Calculated properties

| Crystal | Symmetry | Case | Theory | Result |
|---|---|---|---|---|
| Ba$_4$Mg$_4$AsP$_3$O$_2$ | Amm2 | - | HSEsol | computed minimum vertical band gap 0.992 eV |
| HfTi$_2$Zn$_2$Al$_2$ | Cm | Cm-ordered, unlike-pair fraction 50% | HSE12s | density of states within about 0.4 eV of the Fermi energy 0.551 states/eV per atom |